First-principles data

PbSnSe<sub>2</sub>, nanosheet
functional: HSE
computed widest gap near the Fermi level: 1.265 eV
computed gap between filled and empty levels: 1.265 eV

CaAl<sub>2</sub>Te<sub>4</sub> [I422, No. 97], arsenic on the tellurium site, substitution level 1/16
functional: r²SCAN
computed widest gap near the Fermi level: 1.686 eV
computed gap between filled and empty levels: 0.000 eV